Calculated properties

Calculations on Si2CGe (Pmn2_1) with PBE+D3(BJ) yield a DOS near EF (about ±0.4 eV) of 0.126 states/eV per atom.
Calculations on the rhenium molybdenum oxide Re3MoO12 (P4/mmm) with DFT-r2SCAN yield a DOS near EF (about ±0.4 eV) of 0.201 states/eV per atom.